Computed values

| compound | space group | system | functional | volume [Å³ per atom] |
|---|---|---|---|---|
| NbMoS2Se2 | P3m1 | - | PBE+D3(BJ) | 19.1 |
| ZnSnO3 | C2/m, No. 12 | - | SevenNet-0 (machine-learned potential) | 12.7 |
| SnZnSeTe | R3m, No. 160 | - | DFT-LDA | 25.0 |
| Fe3Pt2Co3 | P-4m2, No. 115 | (001) biaxial strain, ε = +1% | PET-OMat-S (machine-learned potential) | 12.7 |